Calculations on a 2D sheet of trigonal Li₂RuBr₆ (P3̄1m) (1L) with HSE06+D3(BJ) (remark: doubtful: the cells may be in different spin or electronic states, so their differences needn't come from the stated change) yield an ionization energy of 7.5 eV.
Calculations on a neutral vacancy on the Y sublattice in tetragonal YRu₂GeP (I4mm) (25-atom cell, μ_i = μ_i(pure element)) with PET-OMat-S (machine-learned potential) yield a defect formation energy of 3.7 eV.
With r²SCAN, we obtain for orthorhombic Sn₂SiN₄ (Imma) a mean electron mass of 0.18 m_e.
With r²SCAN, we obtain for orthorhombic Ga₂BN₂P (Imm2) a hole mass (harmonic mean over directions) of 0.350 m_e, a shear modulus (Hill average) of 118.6 GPa, a Young's modulus (Hill average) of 291.6 GPa, a Poisson's ratio (Hill average) of 0.230, a longitudinal speed of sound in a polycrystal of 8.228 km/s and a transverse speed of sound in a polycrystal of 4.875 km/s.
Calculations on a neutral vacancy on the Ta sublattice in a sheet of PtTa₂Se₆ (periodic cell with 27 atoms) with r²SCAN yield a density of states within about 0.4 eV of the Fermi level of 0.197 states/eV per atom.
Calculations on Zn substituting for Al (next to 5 As and 1 P) in GaAl6P3As4 (C2/m) (1 in 18) with GAM (remark: doubtful: it includes the strain energy of another functional's geometry) yield a substitution energy of -0.1 eV.
With mTASK, we obtain for the (10-11) surface of Hf3N4 (R-3m) (14.6 Å film) an ionization energy of 4.9 eV.
Calculations on a neutral vacancy on the Sb sublattice in hexagonal Ti₄SbN₂S (P6̄m2) (periodic cell with 32 atoms) with r²SCAN (remark: doubtful: the average over energy may be far from the value at the Fermi level itself, and can even change the other way) yield a density of states within about 0.4 eV of the Fermi level of 0.529 states/eV per atom.
Calculations on the tetragonal TiAu₄ (101) surface (I4/m) (d_slab = 16.9 Å) with SOGGA (remark: doubtful: it includes the strain energy of another functional's geometry) yield a surface energy of 1.9 J/m2.
As measured, bulk IrBi2 (phase not stated) has a band gap of 0 eV (a metal, no gap). With MGGAC, we obtain for the monoclinic IrBi₂ (001) surface (C2/m) (d_slab = 17.5 Å) a calculated band gap of 0.0 eV.
With r2SCAN+D3(BJ)-ATM, we obtain for a Hf substitutional on Ta in triclinic TaNb₃P₄ (P1) (substituted fraction x = 1/4) a calculated gap between filled and empty levels of 0.000 eV.
Calculations on tetragonal WMo₂Cr (P4/mmm) with r2SCAN+rVV10 (remark: doubtful) yield a density of states within about 0.2 eV of the Fermi level of 0.508 states/eV per atom and a mean Fermi velocity of 4.477 10⁵ m/s.
Calculations on neutral Cd on the Mg site (6-fold site) in orthorhombic Mg₃CdSn₂O₈ (Imm2) (28-atom cell, μ_i = μ_i(pure element)) with PBEsol+D3 (remark: doubtful: it includes the strain energy of another functional's geometry) yield a defect formation energy of 3.9 eV.
Calculations on NdAlGe2 (P-3m1) with PBEsol yield a density of 6.127 g/cm³, a mean distance to the nearest neighbour of 2.652 Å, a lattice constant a of 4.223 Å, a lattice constant c of 11.11 Å and a mean distance from Ge to its 3 nearest neighbours of 2.531 Å.
Calculations on a Mo substitutional on W in tetragonal TaW₂ (I4/mmm) (substituted fraction x = 1/18) with r²SCAN yield a density of states within about 0.4 eV of the Fermi level of 0.423 states/eV per atom.
With PBEsol, we obtain for an Y substitutional on Sr (16-fold site) in monoclinic Sr₃Ag₁₁ (C2/m) (substituted fraction x = 1/6) a substitution energy of 0.0 eV.
With PBEsol, we obtain for a Se substitutional on S in rhombohedral La₂BiS (R3̄m) (25% Se doping) a density of states within about 0.4 eV of the Fermi level of 0.475 states/eV per atom.
Calculations on orthorhombic Nb₂CN (Cmc2₁) with r²SCAN yield a lattice constant a of 5.723 Å, a lattice constant b of 6.003 Å and a lattice constant c of 5.206 Å.
Calculations on Pt substituting for Cu in CsCu3O2 (P-3m1) (11.1% Pt) with RS-DDH (remark: doubtful: a hybrid seldom loses a moment, so this one has probably kept a false state from its start) yield a calculated widest gap near the Fermi level of 2.325 eV, a calculated gap between filled and empty levels of 0.000 eV, a net spin moment of the cell of 0.000 μB and a largest spin moment on one atom of 0.000 μB.
With PET-OMat-S (machine-learned potential), we obtain for Mn5ZnGa4 (P4/mmm) a shear modulus (Hill average) of 62.99 GPa, a Young's modulus (Hill average) of 153.8 GPa, an elastic constant C11 of 191.3 GPa, an elastic constant C12 of 23.39 GPa, an elastic constant C13 of 64.31 GPa and an elastic constant C33 of 138.9 GPa.
Calculations on trigonal In₃GaAl₄N₈ (P3m1) with B3LYP yield a calculated widest gap near the Fermi level of 1.829 eV and a calculated gap between filled and empty levels of 1.829 eV.
Calculations on a Ni substitutional on Ga in GaSb-I (substituted fraction x = 1/16) with r²SCAN (remark: doubtful: the moment doesn't fit the electron count, so bands are partly filled on this k-mesh) yield a net spin moment of the cell of 1.889 μB and a largest spin moment on one atom of 0.900 μB.
With r²SCAN, we obtain for Ti substituting for Zn in chalcopyrite ZnGeAs2 (I-42d) (1 in 8) a substitution energy of 0.4 eV.
With r²SCAN, we obtain for a neutral vacancy on the Pt sublattice (next to 3 Ag and 9 Pt) in rhombohedral Pt₄Ag (R3̄m) (periodic cell with 35 atoms) a density of states within about 0.4 eV of the Fermi level of 1.124 states/eV per atom.